Simulation summary

With r2SCAN+rVV10, we obtain for initially clean rutile SnO₂(110) with 2.3 adsorbed HF molecules per nm² (1.29 nm² cell) (remark: from a provisional projection; sensitive to the slab's thickness) an ICOHP_avg,before of retained Sn–O back bonds for surface Sn that ends up bonded to 1 added F of -5.00 eV and a bond-averaged ICOHP for intact back bonds from surface Sn with 1 added F to neighboring O, after modification of -4.43 eV.